formula	symmetry	case	theory	V/N [Å³/atom]
LaY3Pd4O10	Pm	-2.4% (001) biaxial strain	DFT (r2SCAN)	12.6
Au2ScBO4	I-4	-	DFT (r2SCAN)	12.3
Sn3C	P63mc	-	DFT (LDA)	22.5
Nb2W3Mo4	P-3m1	-0.5% (0001) biaxial strain	DFT-PBEsol	15.8
YSc2InN	P4/mmm	-	HISS	19.1
MgRuGa	Pmmm	-	DFT (LDA)	17.4
HgPb3S2Te2	Cm	-	hybrid DFT (HSE06)	34.3
ZrNb2Mo	Cmmm	-	hybrid DFT (HSE06)	18.4
Si7Ge9	P3m1	-	GFN1-xTB (tight binding)	23.3
B3PAsSb	Imm2	at 6 GPa	PET-MAD-S 1.6 (machine-learned potential)	13.7
ScV3B8	P6/mmm	-	PET-OMat-S (machine-learned potential)	8.3
CaCu	Cmcm	-	DFT-PBEsol	22.8